DFT results

Janus SnSSe [P3m1] | PBE+D3(BJ) | formation energy -0.45 eV per atom
ZnPbSeTe [P3m1] | WC | calculated band gap 0.67 eV
SnGe4STe4 [R3m] | rev-vdW-DF2 | volume 27.1 Å³ per atom
Ca4NiMoO8 [Cmmm] | PBE+U | volume 12.8 Å³ per atom
δ-WN [P-6m2], +2% biaxial strain in the (0001) plane | LDA | strain normal to the (0001) plane -1.461 %
LiRuZn2 [Fm-3m] | PBE | lowest optical phonon at the zone centre (negative if imaginary) 172.0 cm⁻¹
Lu3ZrS4 [Pm-3m] | PBE | volume 19.2 Å³ per atom
PbGe3Si2N8 [Pm], -3.6% uniaxial strain along [010], other dimensions held | PBE0@PBE | calculated band gap 2.96 eV